At the r2SCAN+rVV10 level, Zn-W co-doped wurtzite AlN with 6.25% Zn and 2.08% W on the cation sites (zero stress, one Al₄₄Zn₃WN₄₈ special quasirandom structure (SQS)) shows an average AIM (Bader) charge of Al of 2.50 e, an average AIM (Bader) charge of Zn of 1.10 e, an average AIM (Bader) charge of W of 2.51 e and an average AIM (Bader) charge of N of -2.41 e.
At the one-shot HSE06 on r2SCAN+rVV10 orbitals and geometries level, a free-standing (011) film of 8 cation layers cut from polar orthorhombic (Pca21) Hf0.5Zr0.5O2 (polar axis c, Hf and Zr in alternate planes, with 3 × (O replaced by NH) on each face per 37 Å² cell) (remark: not checked against measurements) shows an energy of the uncleaved crystal above the bulk monoclinic phase (space group P21/c) of 66.1 meV per cation.
According to DFT-PBEsol, the Au impurity on the (111) surface of Ni (space group Fm3̄m) (unreconstructed vicinal (332), close-packed B-type steps (triangular microfacet), terrace width 11.3 Å, one Au per 7.3 Å of step length, Au adatom at an hcp terrace site) has an Au magnetic moment of 0.1 Bohr magnetons.
According to binary-encounter-Bethe (BEB) theory on Hartree-Fock orbitals with an ωB97M-V threshold, gaseous Zn(acac)2 (name: bis(acetylacetonato)zinc) (remark: not checked against measurements) has a peak total electron-impact ionisation cross-section of 29.2 Å² and an electron energy at the ionization cross section maximum of 86 eV.
According to one-shot HSE06 on r2SCAN+rVV10 orbitals and geometries, a Pca2_1 HfO₂ (110) slab in vacuum (8 cation layers) (c as polar axis, both surfaces N-substituted, each with 1 × 2 N replacing 1 × 3 O per 36 Å²) (remark: not checked against measurements; the k-mesh can miss a band edge) has an E_vac − E_VBM averaged over both surfaces of 5.99 eV, an E_vac − E_CBM averaged over both faces of 1.34 eV and a theoretical band gap Eg (counting any surface states) of 4.65 eV.
According to DFT-PBEsol, diffusion of the Al vacancy along the Σ5 (210)[001] symmetric tilt grain boundary in CsCl-type RuAl (remark: not checked against measurements; not relaxed in its magnetic state) has a point-defect segregation energy from bulk RuAl (negative if exothermic) of -1.19 eV.
At the PBE0-D3(BJ)//ωB97X-D3(BJ) level, the gas-phase dissociative electron attachment e⁻ + BCl2(OiPr) → BCl2 + OiPr⁻ (remark: not checked against measurements) shows a thermodynamic threshold energy at 0 K of 4.05 eV.
According to DFT-r2SCAN, an O atom (bonded to 4 In; 3.12 Å from the defect) at an O vacancy (charge 0; the missing O was bonded to 1 In, 1 Ga and 1 Zn; nearest metals Zn at 1.5 Å, Ga at 1.7 Å, In at 2.1 Å, Ga at 2.9 Å and Zn at 3.5 Å) in a-InGaZnO (In:Ga:Zn = 2:1:1) (remark: such values missed their lab check; a learned potential made the glass) has a NQCC C_Q for ¹⁷O of 2.54 MHz and a ηQ of 0.40.
At the PBE0-D3(BJ)/SMD//B3LYP-D4 with no outer waters level, the aqueous conversion of [Sn(HPO4)(H2O)3] (distorted seesaw, singlet, ligand bound by 1 phosphoryl O, protonated at phosphoryl O) to [Sn(HPO4)(H2O)2] (trigonal pyramidal, singlet, ligand bound by 1 phosphoryl O, protonated at phosphoryl O) (balanced by liquid water; ligand, in any protonation state: phosphate) (remark: not checked against measurements) shows a Gibbs energy change under standard-state conditions at 25 °C of 5.1 kJ/mol.
According to DFT-PBEsol, the band of the antisymmetric Si-C stretch of CH3 bonded to Si (mixed with the rock of CH3 bonded to Si; one mode per cell) at the reacting site after the step O-H* + SiMe3(NMe2) → O-SiMe3* + HNMe2 on hydroxylated MgO(111), with 13.1 bridging OH per nm² (cell area 0.9 nm²) (remark: not checked against measurements; the product may have lower forms; rough, from few k-points) has an integrated IR absorption intensity per cell, summed over both in-plane polarisations of 17 km/mol.
According to transition-state theory on optB88-vdW//r2SCAN+rVV10, the reaction N-H* + Ru(tmm)(CO)3 → N-Ru(CO)3(tmm·H)* (Ru(tmm)(CO)3 = tricarbonyl(trimethylenemethane)ruthenium) at a full inhibitor layer of benzenethiol (bound by PhSH + NH2* → C6H5S* + NH3; 3.4 per nm²) on a-Si₃N₄ surface bearing 4.3 NH₂ groups and 4.3 NH groups per nm² (1.16 nm² surface unit cell, gas-phase pressure of 10 Pa) (remark: not checked against measurements; from a constrained structure, not a true saddle; its edge-sharing tetrahedra may be unusually reactive; one patch of a glass that a learned potential made; the slab has a lower form; with estimated vibrations) has a log10 k_fwd (k_fwd in s⁻¹, adsorbed reactant) at 250 °C of -24.1.
According to HSE06-D3(BJ)//r2SCAN+rVV10, the reaction Ru(tmm)(CO)3 → Ru(tmm)(CO)2* + CO (Ru(tmm)(CO)3 = tricarbonyl(trimethylenemethane)ruthenium) at a full inhibitor layer of (dimethylamino)trimethylsilane (bound by SiMe3(NMe2) + H* → SiC3H9* + C2H7N; 3.0 per nm²), less one molecule per cell, on monoclinic ZrO₂(1̄11), hydroxylated (4.5 bridging OH per nm²) (1.33 nm² supercell) (remark: not checked against measurements) has an E(adsorbed products) − E(separated reactants) of 0.63 eV and an energy of the separated products relative to the separated reactants of 0.63 eV.